First-principles data

Crystal; Space group; Case; Method; Remark; Formation energy per atom [eV/atom]; measured
Mg3STe2; Imm2; -; r2SCAN; -; -1.23; -
ordered In0.375Ga0.5Al0.125Sb; Pm; -; PET-OMAD-S (machine-learned potential); -; -0.09; -
Cd6S2SeTe3; P3m1; -; PBEsol; -; -0.46; -
cubic BaTiO3; Pm-3m; -; r2SCAN; -; -3.40; BaTiO3 (P4mm): formation enthalpy -1659.8 kJ/mol (298 K)
LaTlS2; R-3m; -; PBEsol; -; -1.51; -
CdSn5Te6; C2/m; -; PBEsol; -; -0.28; -
Hf3Co2Ni2Si5; Pmm2; -; SevenNet-l3i5 (machine-learned potential); -; -0.65; -
Co5Ni3Pd2; Amm2; -; SevenNet-0 (machine-learned potential); -; 0.07; -
P9Se4S2; P-1; -; r2SCAN; -; 0.05; -
Ag2AlBO4; I-4; -; SevenNet-l3i5 (machine-learned potential); -; -1.67; -
MgPbSnS3; P3m1; -; MACE-MPA-0 (machine-learned potential); -; -0.73; -
Ti5Cu3Ga2; P3m1; -; rev-vdW-DF2; doubtful: it includes the strain energy of another functional's geometry; -0.04; -
Ac2SeH4; R-3m; -; HSE06; -; -1.12; -
Ta2MoCo9; R3m; -; revTPSS; doubtful: it includes the strain energy of another functional's geometry; -0.17; -
Sr4AsBr5; C2/m; -; r2SCAN; -; -2.29; -
MgCdZn4O6; P3m1; -; SCAN; doubtful: it includes the strain energy of another functional's geometry; -1.75; -
Cs2GeF2Br2Cl2; Fmmm; -; BLYP; doubtful: it includes the strain energy of another functional's geometry; -1.85; -
Mg4Hg2SeTe5; Cm; -; r2SCAN; -; -0.80; -
KBi2NbO6; C2/m; -; SevenNet-0 (machine-learned potential); -; -1.85; -
Mo2GaC MAX phase; -; -; rSCAN; doubtful: it includes the strain energy of another functional's geometry; -0.20; -
Mg2In6N; Fm-3m; -; rMS-RPBEl; -; 0.21; -
Pt5Cu; Amm2; -; HSE06; doubtful: it includes the strain energy of another functional's geometry; -0.04; -
Ba2BiI; P4/mmm; -; r2SCAN; -; -1.59; -
CsInTe; Cmcm; -; r2SCAN; -; -0.84; -
VPt3Se4Te4; P3m1; ferromagnetic configuration; r2SCAN+D3(BJ); -; -0.41; -
Hf2AuAs4; P-4m2; -; RPA@r2SCAN; -; -0.57; -
LiIrSn2; Cmcm; -; SCAN; doubtful: it includes the strain energy of another functional's geometry; -0.39; -
ThCr2Si2-type BaRh2As2; -; -; rev-vdW-DF2; doubtful: it includes the strain energy of another functional's geometry; -0.80; -
Ni4N3; I4/mmm; -; PBEsol; doubtful; 0.26; -
Ca2HgO2I2; C2/m; -; PBEsol+D3(BJ); -; -2.01; -
HfTi2S6; P-31m; -; rev-vdW-DF2; -; -1.54; -
ordered CdSe0.5Te0.5; P4/nmm; -; LDA; -; -0.33; -